At the r2SCAN level, Ba2MgInAu4Zn4 (space group C2/m) shows a lowest optical phonon at the zone centre (negative if imaginary) of 44.99 cm⁻¹.

According to PBEsol, SrCaO$_2$ (space group R-3m) (-1.5% (11-20) biaxial strain) has an energy relative to the unstrained cell of 4.944 meV/atom and a mean in-plane stress, positive in tension of -3.331 GPa.

According to r2SCAN, Ta$_2$NbSi (space group Ama2) (-0.5% (010) biaxial strain) has a lattice constant a of 5.118 Å, a lattice constant b of 7.215 Å, a lattice constant c of 7.144 Å, a density of 12.16 g/cm³, a mean distance to the nearest neighbour of 2.604 Å and a shortest distance from Nb to its first shell of neighbours of 2.512 Å.

According to r2SCAN-L, BaSr$_2$O$_3$ (space group P-3m1) has a calculated smallest direct gap of 2.912 eV.